Calculated properties

1. vacancy-ordered double perovskite Cs2TeCl6: PBE enthalpy of formation -1.37 eV/atom
2. ordered V7Se1.5S16.5 [P1, triclinic]: r2SCAN+rVV10 enthalpy of formation -0.86 eV/atom